Simulation summary

compound  symmetry  system  theory  remark  result
ordered Ge0.875Si0.125  P3m1, No. 156  neutral Ge vacancy (site 6 of 7), 32-atom cell, Ge-rich  PET-MAD-S 1.6 (machine-learned potential)  -  defect formation energy 2.49 eV
ordered Hf0.5Ti0.5O2  P2_12_12, No. 18  -  PBEsol  -  volume per atom 11.2 Å³ per atom
WMoS4  R3m  neutral S-on-W antisite, 24-atom cell, from the pure elements  LDA  doubtful: it includes the strain energy of another functional's geometry  defect formation energy 6.21 eV
SnGe  Imm2  -  PBE  -  enthalpy of formation 0.03 eV atom⁻¹